formula  space group  case  method  strain energy [meV per atom]  uniaxial stress (+ tensile, − compressive) [GPa]
Sn<sub>2</sub>PtS<sub>3</sub>Se<sub>3</sub>  #156  uniaxially strained by +0.5% along [1-100]  rev-vdW-DF2  0.192  0.517